Simulation summary

At the r²SCAN+rVV10 level, B$_{\mathrm{C}}$ in scandium ruthenium silver carbide Sc$_{2}$RuAgC [P4/mmm] (substitution level 1/6) shows a DOS within ~0.4 eV of E$_{F}$ of 0.522 states/eV per atom. At the HSE level, Sn$_{\mathrm{Mg}}$ (12-fold site) in intermetallic BaMg$_{6}$Al$_{2}$ [P4/mmm] (substitution level 1/48) shows a DOS within ~0.4 eV of E$_{F}$ of 0.367 states/eV per atom.